DFT results

Q: What does r²SCAN give for Sr2Cu12Zn5 (R-3m)?
A: The mean Bader charge (Sr) is 1.35 e, the mean Bader charge (Cu) is -0.25 e and the mean Bader charge (Zn) is 0.05 e.

Task: estimate the r²SCAN result for Ti3Ir2Pt (P4/mmm).
Answer: mean Bader charge (Ti) 1.49 e, mean Bader charge (Ir) -1.55 e and mean Bader charge (Pt) -1.37 e